Computed values

r2SCAN with HSE06 band edges run on GeMgSr in No. 62, interstitial Mg, defect formation energy minimized over growth conditions (remark: further charges may be stable) finished: formation energy with Fermi level in mid gap = 2.61 eV
r2SCAN with HSE06 band edges run on BRbS3 in No. 14, substitutional Se on the S site, 4e (0.43, 0.68, 0.67), under optimal growth conditions for forming this defect (remark: further charges may be stable) finished: formation energy with Fermi level in mid gap = 0.13 eV
r2SCAN with HSE06 band edges run on CCl2N2Sr2 in No. 12, substitutional Li on the Sr site, defect formation energy minimized over growth conditions (remark: further charges may be stable) finished: formation energy with Fermi level in mid gap = 1.57 eV
r2SCAN with HSE06 band edges run on B6O13Zn4 in No. 217, substitutional Er on the Zn site, defect formation energy minimized over growth conditions (remark: further charges may be stable) finished: formation energy with Fermi level in mid gap = 0.75 eV
DFT (r2SCAN) run on (111)-oriented Hg3Zr surface in No. 221, Hg3Zr-terminated, with Hg3Zr beneath finished: tensile surface stress averaged over directions = 1.5 N/m
r2SCAN with HSE06 band edges run on Ca3AsN in Pnma, Eu on Ca's site, site 4c at 0.01 0.25 0.04, in the growth that favours it most finished: formation energy with Fermi level at valence band top (charge +1) = -0.68 eV, formation energy with Fermi level at valence band top (charge 0) = 0.14 eV, formation energy with Fermi level at valence band top (charge -1) = 1.99 eV
r2SCAN+U+rVV10 run on C2H7MnO8P in P21/c finished: layer electron affinity = 1.24 eV, layer thickness between outermost nuclei = 8.62 Å, layer spacing in the crystal = 7.76 Å, shortest contact between layers = 1.54 Å
r2SCAN+rVV10 run on LaCmO2Br2 in No. 99 finished: net moment = 0.00 μB per formula unit
r2SCAN with HSE06 band edges run on Tb3CuSnS7 in P63, Nd on Tb's site (remark: further charges may be stable) finished: unpaired electrons outside 4f shells (charge +1) = 1, unpaired electrons outside 4f shells (charge 0) = 0.00
DFT (r2SCAN) run on IrTa in No. 51, one iridium and one tantalum atom with their lattice sites swapped, charge: 0 finished: energy to exchange two nearby atoms = 1.31 eV
r2SCAN with HSE06 band edges run on As4Ga2SiZn in No. 121, vacancy on the Si sublattice finished: zero phonon line (electron capture at charge -1) = 1.01 eV, relaxation energy (electron capture at charge -1) = 1.24 eV
hybrid DFT (HSE06) run on GeF2 in P212121, (001) surface, ending in F over Ge, from the bulk band edges finished: electron affinity = 2.43 eV
DFT (r2SCAN) run on (11-1)-oriented Cu2SSiTe3Zn surface in No. 8, Cu-terminated, with Te beneath, from the bulk band edges finished: ionization energy = 5.06 eV
HSE06 on a learned potential's paths run on KZnP in P63/mmc, P migration by the interstitial mechanism, path: the easiest finished: migration barrier = 1.29 eV
r2SCAN with HSE06 band edges run on α-Ga4GeO8, substitutional Cr on the Ga site, 4i, frac. coords. 0.24 0 0.64, growth conditions minimizing the defect's E_form (remark: further charges may be stable) finished: formation energy with Fermi level in mid gap = -0.03 eV
r2SCAN with HSE06 band edges run on β-HNSr, substitutional Y on the Sr site, defect formation energy minimized over growth conditions (remark: further charges may be stable) finished: formation energy with Fermi level at valence band top (charge +1) = -0.90 eV
DFT (r2SCAN) run on Gd0.75Y1.25WO6 in P212121, random alloy finished: mean nearest neighbour distances (Gd–O) = 2.36 Å, mean nearest neighbour distances (Y–O) = 2.34 Å
r2SCAN with HSE06 band edges run on ZnAl2O4 spinel in Fd-3m, interstitial Al finished: unpaired electrons (charge +3) = 0.00, unpaired electrons (charge +2) = 1, unpaired electrons (charge +1) = 0.00
r2SCAN+rVV10 run on ordered Mg0.125Cd0.875Te in No. 216, neutral vacancy on the Mg sublattice, Mg-rich growth conditions finished: formation energy = 3.88 eV
hybrid DFT (HSE06) run on 2H-MoS2 in P63/mmc, Mo on S's site (remark: The perfect crystal gains by a distortion that a defect or a carrier set off in another calculation, so it is probably unstable at 0 K, and these numbers are for the undistorted form) finished: zero phonon line (electron capture at charge +1) = 0.95 eV, relaxation energy (electron capture at charge +1) = 0.10 eV, mean phonon energy (electron capture at charge +1) = 27 meV, lower bound on the Huang Rhys factor (electron capture at charge +1) = 3.9, classical barrier to nonradiative capture (electron capture at charge +1) = 1.74 eV, emission peak if radiative (electron capture at charge +1) = 0.85 eV
r2SCAN with HSE06 band edges run on Be2K2Na4O5 in No. 136, substitutional Al on the Be site finished: zero phonon line (hole capture at charge 0) = 3.02 eV, relaxation energy (hole capture at charge 0) = 1.34 eV, mean phonon energy (hole capture at charge 0) = 56 meV, lower bound on the Huang Rhys factor (hole capture at charge 0) = 23.8, classical barrier to nonradiative capture (hole capture at charge 0) = 0.53 eV, emission peak if radiative (hole capture at charge 0) = 1.68 eV
r2SCAN+rVV10 with HSE06 band edges run on B1 HRb, substitutional Dy on the Rb site (remark: further charges may be stable; 4f levels left out) finished: transition level above valence band (+2/+1) = 2.67 eV, transition level below conduction band (+2/+1) = 1.23 eV, transition level above valence band (+1/0) = 3.60 eV, transition level below conduction band (+1/0) = 0.30 eV
DFT (r2SCAN) run on (010)-oriented Ca2GaZn3 surface in No. 8, Ca2GaZn3-terminated, with Ca2GaZn3 beneath finished: tensile surface stress averaged over directions = 1.0 N/m
r2SCAN+U run on (210)-oriented F6K2MoNa surface in No. 225, terminated by half a plane of K2F2, with NaMoF4 beneath finished: moment within spheres of topmost atoms (Mo) = 1.61 μB